Calculated properties

r2SCAN+U run on cobalt dititanate in C2/c finished: theoretical minimum direct energy gap = 2.39 eV
r²SCAN run on Ta5Nb in Cmmm finished: color coordinate L* = 69, a* value = 10, CIE 1976 b* coordinate = -4, C* value in CIELAB color space = 11
r²SCAN run on PrRuSi in P4/nmm (remark: metallic, and in good metals electrons carry most of the heat) finished: B/G = 1.63, P-wave velocity VP = 4.49 km/s, shear-wave speed cs = 2.61 km/s, Debye sound velocity vD = 2.89 km/s, θD = 312 K, minimum lattice thermal conductivity κ_min = 0.71 W/(m·K)
r²SCAN run on Sr4Pt2Ag in Cm finished: platinum 5d occupation number per atom = 9.6, normalized first moment of the occupied Pt 5d projected density of states about EF = -2.71 eV, silver 4d occupation number per atom = 9.9, normalized first moment of the occupied Ag 4d projected density of states about EF = -5.06 eV
r²SCAN run on TlBi4F13 in I-4 finished: enthalpy of formation = -2.54 eV atom⁻¹
r²SCAN run on thorium nitride chloride in P4/nmm finished: electron DOS mass mde = 0.73 m_e, conduction band effective density of states Nc at 300 K = 1.6e+19 cm^-3, energy distance from the lowest conduction band to the next = 0.97 eV, mh* = 1.2 m_e, hole DOS effective mass = 6.1 m_e, valence band effective density of states Nv at 300 K = 3.8e+20 cm^-3
r²SCAN run on Ti6CS2 in C2/m finished: interband contribution to ε2 at 0.5 eV = 66, interband contribution to ε2 at 0.75 eV = 48, interband contribution to ε2 at 1 eV = 36, interband contribution to ε2 at 1.25 eV = 31, interband contribution to ε2 at 1.5 eV = 28, interband contribution to ε2 at 2 eV = 21
r2SCAN+U run on NaLi2PuCl6 in R3 finished: E_hull = 28 meV/atom, volumetric mass density = 3.46 g/cm3
r²SCAN run on BaPtAl3 in I4mm finished: enthalpy of formation = -0.65 eV atom⁻¹
r²SCAN run on Rh2CrSi in I4/mmm finished: reflectivity at 450 nm = 60 %, reflectivity at 550 nm = 63 %, reflectivity at 633 nm = 59 %, reflectivity at 650 nm = 59 %
r²SCAN run on LaPd6Bi in P4/mmm finished: shear modulus = 42.3 GPa, Young's modulus (Y) = 114 GPa, transverse contraction ratio = 0.35, volumetric mass density = 11.4 g/cm3, bulk modulus under hydrostatic loading = 128 GPa, AU = 0.18
r²SCAN run on B2SeS2 in I4_1md finished: average B Bader charge = 1.33 e, average Se Bader charge = -0.54 e, average S Bader charge = -1.06 e
r2SCAN + SOC run on Lu2MnO2Se2 in P-4m2 finished: anisotropy constant K = -0.15 MJ/m³, magnetic anisotropy energy (MAE) = -0.12 meV per magnetic atom
r²SCAN run on BaRhV2O8 in P-3 finished: mean atoms-in-molecules (AIM) basin volume for Ba = 24.0 Å³, mean atoms-in-molecules (AIM) basin volume for Rh = 10.5 Å³, mean atoms-in-molecules (AIM) basin volume for V = 7.8 Å³, mean atoms-in-molecules (AIM) basin volume for O = 15.4 Å³
r²SCAN run on Sc4Co2NiIr in R-3m finished: interband contribution to ε2 at 3 eV = 14, interband contribution to ε2 at 5 eV = 12
r²SCAN run on La2RhGa in P21/m finished: theoretical energy gap = 0.00 eV
r²SCAN run on VAuGa in P2_1/m finished: vanadium 3d occupation number per atom = 4.0, normalized first moment of the occupied V 3d projected density of states about EF = -1.61 eV, gold 5d occupation number per atom = 9.5, normalized first moment of the occupied Au 5d projected density of states about EF = -5.45 eV, gallium 4s occupation number per atom = 1.3, normalized first moment of the occupied Ga 4s projected density of states about EF = -7.03 eV
r2SCAN+U run on BaSrLaWO6 in P-1 finished: B/G = 2.70, P-wave velocity VP = 5.30 km/s, shear-wave speed cs = 2.64 km/s, Debye sound velocity vD = 2.96 km/s, θD = 353 K, minimum lattice thermal conductivity κ_min = 0.94 W/(m·K)
r²SCAN run on Ti2PtGa2 in P4/mbm finished: reflectivity at 450 nm = 50 %, reflectivity at 550 nm = 53 %, reflectivity at 633 nm = 52 %, reflectivity at 650 nm = 51 %
r²SCAN run on L21 Au2MnAl finished: N_5d(EF) of Au in states/(eV·Au atom) = 0.085, N_3d(EF) of Mn in states/(eV·Mn atom) = 0.46, N_3p(EF) of Al in states/(eV·Al atom) = 0.40
r²SCAN run on Ho5Rh3 in P6_3/mcm finished: Fermi-level density of states = 0.67 per eV per atom
r²SCAN run on Mg3Co2Al7 in C2/c finished: plasma energy ħω_p = 3.06 eV, Fermi velocity vF (rms) = 4.10 ×10⁵ m/s, ρ0 × λ = 23.4 ×10⁻¹⁶ Ω m², lowest plasma frequency ωp = 2.57 eV, largest principal value of ωp = 3.54 eV, product of bulk resistivity and mean free path (ρ0λ) along the optimal axis = 19.4 ×10⁻¹⁶ Ω m²
r²SCAN run on Sr6ON2F3 in C2/m finished: 44 component of the elastic stiffness tensor in Voigt notation = 6.4 GPa, 55 component of the elastic stiffness tensor in Voigt notation = 28.3 GPa, 66 component of the elastic stiffness tensor in Voigt notation = 32.4 GPa, 15 component of the elastic stiffness tensor in Voigt notation = -3.3 GPa, 25 component of the elastic stiffness tensor in Voigt notation = -3.6 GPa, 35 component of the elastic stiffness tensor in Voigt notation = -15.5 GPa
r2SCAN shifted to the HSE06 gap run on K2Se2O7 in C2/c finished: zero-frequency electronic refractive index = 1.65, high-frequency dielectric constant ε∞ = 2.71, n(589 nm) = 1.67, birefringence in the long-wavelength limit = 0.018, birefringence at 589 nm = 0.018, Abbe number (νd) = 47